Calculated properties

- gaseous FeBr2(CO)2⁻, quartet, anion of: dibromodicarbonyliron: ωB97X-D3(BJ) Fe–Br distance (center to ligand) 2.427 Å, Fe–C distance (center to ligand) 1.928 Å, Br–Fe–Br valence angle 126 degrees, angle subtended at Fe by Br and C 109 degrees, C–Fe–C valence angle 88 degrees
- boron carbide [Cm], F_C center, Wyckoff 2a site, 4-fold coordinated by B, mean neighbour distance 1.56 Å: DFT (r2SCAN) nearest-neighbor F-B distance (charge state +3) 1.61 Å, off-center distance of the F dopant, charge state +3 0.26 Å, nearest-neighbor F-B distance (charge state +1) 1.47 Å, off-center distance of the F dopant, charge state +1 0.72 Å, nearest-neighbor F-B distance (charge state -1) 1.35 Å, off-center distance of the F dopant, charge state -1 1.01 Å
- gas-phase dissociative ionization e⁻ + AlMe2(StBu) → AlMe2 + StBu⁺ (rearranged) + 2 e⁻: r²SCAN-D4//ωB97X-D3(BJ) (remark: not checked against measurements) 0 K thermochemical limit for the reaction 10.06 eV
- ruthenium [P63/mmc], substitutional Cd solute on the Ru site at a coherent (10-12) twin boundary: DFT (r2SCAN) Bader charge of Cd on the tighter site in the fault plane 0.20 e, shortest Cd–neighbor bond length on the tighter site in the fault plane 2.607 Å, Bader charge of Cd far from the fault 0.26 e, nearest-neighbor distance of Cd far from the fault 2.716 Å, defect relaxation volume away from the fault, in the bulk-like region 4.8 Å^3
- β-silicon carbide, La_C center: DFT (r2SCAN) number of unpaired electrons per defect of charge +5 0.0, number of unpaired electrons per defect of charge +4 1, number of unpaired electrons per defect of charge +3 0.0, number of unpaired electrons per defect of charge +2 1, number of unpaired electrons per defect of charge +1 0.0, number of unpaired electrons per defect of charge 0 1
- CFO adsorbed on Mo(110): RPBE//rev-vdW-DF2 (remark: the same calculation in rev-vdW-DF2 missed its lab check) formation energy w.r.t. H2O(g) + CH4(g) + HF(g) + H2(g) 1.68 eV
- gaseous Ge(NMe2)4: PBE0-D3(BJ) coordination bond length Ge-N, central atom to ligand 1.830 Å, IAO charge on the central Ge 1.30 e, QTAIM charge on the central Ge 2.19 e
- amorphous In-Ga-Zn-O (In:Ga:Zn = 3:1:2), In atom (bonded to 6 O at 2.10 to 2.25 Å), undefected host, quenched structure no. 1: DFT (r2SCAN) (remark: such values missed their lab check, which had only other elements; a learned potential made the glass; the sign means little, as η is near 1) indium-115 quadrupolar coupling C_Q 147 MHz, η (EFG) 0.99